Simulation summary

When InTi2C MAX phase (under an applied pressure of 7.5 GPa) is calculated with PET-OMAD-S (machine-learned potential), the cell volume per atom is 14 A^3/atom. When defect chalcopyrite HgGa2Se4 in I-4 is calculated with WC, the cell volume per atom is 26 A^3/atom.